First-principles data

## zirconium disulfide (P63mc, #186), point defect Nb(Zr)
r2SCAN+rVV10 with HSE06 band edges results
zero phonon line (hole capture at charge 0): 1.00 eV
relaxation energy (hole capture at charge 0): 0.30 eV
mean phonon energy (hole capture at charge 0): 35 meV
lower bound on the Huang Rhys factor (hole capture at charge 0): 8.7
classical barrier to nonradiative capture (hole capture at charge 0): 0.40 eV
emission peak if radiative (hole capture at charge 0): 0.69 eV